Computed values

Compound & Symmetry & System & Method & Remark & Result \\
\hline
cyclohexene adsorbed on hydroxylated α-Al2O3(0001), with 15.3 bridging OH per nm² & - & molecularly adsorbed at 0.73 per nm² & r2SCAN+rVV10 & - & net Bader charge on the adsorbate 0.02 e; vacuum level shift on adsorption 0.09 eV \\
the reaction HCOOH* + Cl* → HCOO* + HCl* on Ni(111) & - & - & optB88-vdW//rev-vdW-DF2 & the same calculation in rev-vdW-DF2 missed its lab check; only an estimate, as no saddle converged & activation barrier from the separately adsorbed reactants 0.98 eV \\
clean (101) facet of anatase-phase TiO$_2$ & - & ordered monolayer of the carboxylic acid C13H10O2 (R-COOH → RCOO* + H*, R = biphenyl-4-yl, H* on a surface anion), areal density 3.45 nm⁻², 2-molecule supercell & optB88-vdW on rev-vdW-DF2 geometries & not checked against measurements; protons moved, so the layer isn't quite the equation's product & reaction energy per molecule (from the uncoated surface and the gas, negative if favourable) -2.24 eV \\
gas-phase reaction SiHBr3 → SiBr3 + H & - & - & a collision-limit estimate on r2SCAN-D4//PBE0-D3(BJ) & not checked against measurements & log10 of an upper bound on the high-pressure rate constant in s⁻¹ (200 °C) -21.4; log10 of an upper bound on the high-pressure rate constant in s⁻¹ (300 °C) -14.7; log10 of an upper bound on the high-pressure rate constant in s⁻¹ (400 °C) -10.0 \\
CaBe2Ge2-type SrPt$_2$As$_2$ & - & r2SCAN-relaxed structure & r2SCAN with spin–orbit coupling & - & product ρλ of resistivity and mean free path (constant mean free path, along a) 13.3 ×10⁻¹⁶ Ω m²; product ρλ of resistivity and mean free path (constant mean free path, along c) 51.5 ×10⁻¹⁶ Ω m²; product ρλ of resistivity and mean free path (constant mean free path, from the conductivity's mean over directions) 17.6 ×10⁻¹⁶ Ω m² \\
monoclinic InGaZnO$_4$ & #10 & Al–Si defect pair (Al$_\text{Ga}$–Si$_\text{Ga}$), Ga/Zn row ordering, q = +1, point group C1, approximately Cs & DFT-r2SCAN & - & mean distance from Si to 4 O neighbours (for the defect's Si) 1.657 Å; mean distance from Al to 4 O neighbours (for the defect's Al) 1.787 Å; net spin moment 0 μB \\
atomic F adsorbed on dried amorphous SiO2, with strained, exposed Si and 1.4 free OH per nm² & - & areal density of adsorbates: 0.69 nm⁻² & r2SCAN+rVV10 & one small patch, and a learned potential made the glass; the surface is metastable, as it has a lower form & net Bader charge on the adsorbate -0.86 e; vacuum level shift on adsorption 0.23 eV; magnitude of the adsorbate's Hirshfeld spin moment 0.00 μB \\
N-doped amorphous Ga-Zn-O (one N_O, Ga:Zn = 5:1) & - & O position with first-shell Ga at 1.83, 1.86, 1.93 Å in the undefected host, E$_F$ at the CB minimum, (1/2)N$_2$ and (1/2)O$_2$ as energy references & DFT-HSE06 & a learned potential made the glass; not checked against measurements, and a related check on crystals missed; one site in one model & formation energy (charge +1) 5.96 eV \\
TiN(100), starting from the clean surface, with 5.6 N per nm² each exchanged for 2 O & - & removal of one surface atom as Ti(g), surface area of 0.71 nm² per cell & rev-vdW-DF2//r2SCAN+rVV10 & not checked against measurements; a rebuilt layer, which a real surface needn't reach; an upper bound & removal energy (at the easiest site found, with any ligands taken from the surface) 8.23 eV \\
cubic Cu & #225 & P interstitial (P$_\text{i}$) & DFT-PBEsol & not checked against measurements; a host atom left its site as it relaxed; may not be converged with the cell's size & formation energy relative to that of P's most stable site 2.39 eV \\
the gas-phase ion-pair formation e⁻ + ClOF → ClF⁺ + O⁻ + e⁻ & - & - & PBE0-D3(BJ)//ωB97X-D3(BJ) & not checked against measurements & thermochemical threshold energy at 0 K 12.86 eV \\
reaction of the OH⁻ anion with Si(NH$_2$)$_3$–N(CH$_3$)$_2$ (model compound for SiCN) that cleaves the Si–N linkage in water & - & extra explicit waters: 3, etchant: 1 M, mechanism: associative & ωB97M-V/C-PCM//B3LYP-D4 & this method missed its lab check; ωB97M-V's Si-N barriers are far below those from measured etch rates & Gibbs energy barrier at 25 °C (largest rise from the reactants or any minimum reached first) 76.0 kJ/mol; log10 of the Eyring rate per bond in s⁻¹ (25 °C, 1 mol/L of etchant) -0.5 \\
amorphous gallium-zinc oxide (1:5 Ga:Zn) & - & Zn atom (bonded to 4 O; 2.80 Å from the defect) at interstitial H (charge +1; as a hydroxyl; nearest metals Zn at 2.4 Å, Zn at 2.6 Å, Zn at 2.6 Å, Zn at 2.6 Å and Zn at 2.7 Å) & DFT-r2SCAN & not checked against measurements; a learned potential made the glass; without the cell's charged background, about 0.2 eV higher per unit of positive charge; with the core hole its sign may differ & initial-state Zn 1s binding-energy shift (relative to its element's mean in the defect-free film) 0.24 eV; initial-state Zn 1s binding-energy shift (relative to the same atom without the defect) 0.08 eV \\
pre-reaction adduct for gas-phase formation of MoOBr$_2$ and Si(O)(OSiH$_3$)$_3$ from MoO$_2$Br$_2$ and Si(OSiH$_3$)$_3$ & - & doublet; second reactant: a molecular model of an E′ centre, which is a threefold Si with an unpaired electron; surface modeled: silica & ωB97M-V//ωB97X-D3(BJ) & not checked against measurements & enthalpy at 298 K relative to the separated reactants -31.0 kJ/mol \\
the reaction SiHI2* → SiI2* + H* on Ni/Si-terminated NiSi(111) & - & - & rev-vdW-DF2 & not checked against measurements; the surface itself rearranges; a bond is so stretched that an adsorbate may be little more than its pieces & reaction energy (each species adsorbed separately) -0.67 eV \\
zb-Al$_{0.83}$Sc$_{0.17}$N:In with In on 12.5% of cation sites & - & fully relaxed, single Al$_{34}$Sc$_8$In$_6$N$_{48}$ SQS & DFT-r2SCAN & not checked against measurements & energy relative to the wurtzite phase 64.4 meV per formula unit \\